According to GGA-PBEsol, an uncharged 180° domain wall in an SnS-type monolayer of Ge2STe (Ge and S above, Ge and Te below) (domain period of 10 cells (two walls), walls started on rows of upper-side metal atoms) (remark: not checked against measurements; the wall may be at a saddle, and functionals differ widely) has a domain wall formation energy (< 0 when stripe domains are lower in energy) of 63.70 meV/Å, a maximum-slope wall width between rows of 7.1 angstrom and a polar displacement ratio u$_{max}$/u$_{0}$ (peak between walls over uniform layer) of 1.01.
At the r²SCAN+rVV10 level, an electrically neutral 180° domain boundary in a monolayer of TiOI$_{2}$ in the NbOI$_{2}$ structure type (started between two chains, two walls per 4 cells) (remark: not checked against measurements; the wall may be at a saddle, and functionals differ widely) shows a domain wall formation energy (< 0 when stripe domains are lower in energy) of 0.36 meV/Å, a maximum-slope wall width between rows of 3.9 angstrom and a polar displacement ratio u$_{max}$/u$_{0}$ (peak between walls over uniform layer) of 1.
At the DFT-LDA level, an uncharged 180° domain wall in an SnS-type monolayer of Sn2STe (Sn and S above, Sn and Te below) (started on a row with a lower metal, two walls per 6 cells) (remark: not checked against measurements; the wall may be at a saddle, and functionals differ widely) shows a domain wall formation energy (< 0 when stripe domains are lower in energy) of 25.70 meV/Å and a polar displacement ratio u$_{max}$/u$_{0}$ (peak between walls over uniform layer) of 0.96.